LaYO3 (P3m1) was studied in PET-OMat-S (machine-learned potential), where its lowest zone-center optical phonon frequency (negative if imaginary) equals 111.4 cm-1. Within LDA, rhombohedral zinc bismuth bromide (Zn$_2$BiBr) (R3m) is found to have a lowest zone-center optical phonon frequency (negative if imaginary) of 22.94 cm-1. Within SevenNet-0 (machine-learned potential), orthorhombic AuCuSn$_8$ intermetallic (C222) is found to have a lowest zone-center optical phonon frequency (negative if imaginary) of 20.12 cm-1. Within r2SCAN, CaMg2Bi2 (P-3m1) (+1% uniaxial strain along [1-100], other dimensions held) is found to have a lowest zone-center optical phonon frequency (negative if imaginary) of 57.93 cm-1. rhombohedral Y$_2$CN (R$\bar{3}$m) was studied in PBE, where its lowest zone-center optical phonon frequency (negative if imaginary) equals 138.7 cm-1. Within LDA, 1T-SnSe$_2$ (P$\bar{3}$m1) is found to have a lowest zone-center optical phonon frequency (negative if imaginary) of 127.8 cm-1. Within WC, tetragonal tungsten oxide (WO$_3$) (P4/nmm) (-1.6% biaxial strain in the (001) plane) is found to have a lowest zone-center optical phonon frequency (negative if imaginary) of -126.3 cm-1. L12 TiZn3 (Pm-3m) was studied in PET-OMat-S (machine-learned potential), where its lowest zone-center optical phonon frequency (negative if imaginary) equals 141.1 cm-1.